Calculated properties

DFT (LDA) run on SiGe (Cmc2₁) (remark: doubtful: it includes the strain energy of another functional's geometry) finished: energy of mixing from Si and Ge in the P63/mmc structure = 20.18 meV/atom